First-principles data

BaSr9Be4Ti2N12 (space group P4/nmm) by r2SCAN -> mean atomic volume 17 Å³ per atom